Computed values

compound  space group  case  method  remark  result
Be4Te3Se  Amm2  +1% biaxial strain in the (010) plane  r2SCAN  without LO-TO splitting  maximum zone-center phonon frequency (no LO-TO splitting) 514 cm⁻¹
YMn2Zn  R3m  -  BEEF-vdW  -  volume per atom 17.3 Å³/atom
C2 F2 Na1 O6 Rb5  Pm, monoclinic  -  HISS+SOC  -  calculated smallest direct gap 5.739 eV
Cu2 Pd1  Fd-3m, cubic  -  r2SCAN  -  lattice parameter a 6.720 Å; density ρ 10.22 g/cc; avg. NN distance rNN 2.513 Å
NbGe2  I4/mmm  -  PET-OMAD-S (machine-learned potential)  -  bulk modulus 138 GPa
Ag1 Fe1 S2  I-4, tetragonal  -  HISS  -  total magnetic moment per atom 0.00 μ_B/atom
Cd1 I1 Sb1  P2₁/m, monoclinic  -  HSE06+D3(BJ)  -  electron effective mass m* 0.18 mₑ
Ru5 Ta1  P-62m, hexagonal  -  PET-OMAD-S (machine-learned potential)  -  lowest zone-center optical phonon frequency (negative if imaginary) 140.7 cm⁻¹
Mg4 S3 Se2 Zn1  R3m, rhombohedral  -  r2SCAN  -  lattice parameter a 4.044 Å; c-axis lattice parameter 49.58 Å; density ρ 2.957 g/cc; avg. NN distance rNN 2.442 Å; shortest S nearest-neighbour distance 2.335 Å; maximum distance from S to its first-shell neighbors 2.465 Å
Ag1 Co1 P1  F-43m, cubic  -  HSE06  -  lowest zone-center optical phonon frequency (negative if imaginary) 138.0 cm⁻¹
Ta5MoN6  P-6  -  PBEsol  doubtful  N(E) within ~0.4 eV of EF 0.298 states/eV per atom
As2 Ga5 N2 Sb1  R3m, rhombohedral  -1% biaxial strain in the (0001) plane  SevenNet-0 (machine-learned potential)  -  lowest zone-center optical phonon frequency (negative if imaginary) 27.09 cm⁻¹
Cs1 Fr3 H4 Pt2  Amm2, orthorhombic  +3% biaxial strain in the (100) plane, other dimensions held  r2SCAN+SOC  -  calculated electronic band gap 1.21 eV
Au1 Cl4 Li3  R3m, rhombohedral  -  r2SCAN+SOC  -  heat of formation -1.52 eV/atom
As1 Ga1  P4₂/mnm, tetragonal  +2.4% biaxial strain in the (001) plane  r2SCAN+D4  -  strain energy per atom 11.40 meV per atom; average in-plane stress (tensile positive) 3.107 GPa
As2 H3 Li3  Pm, monoclinic  -  r2SCAN  -  density ρ 2.251 g/cc; avg. NN distance rNN 1.866 Å; lattice parameter a 4.833 Å; b-axis length 4.464 Å; c-axis lattice parameter 5.940 Å; lattice angle β of the conventional cell 91.61 degrees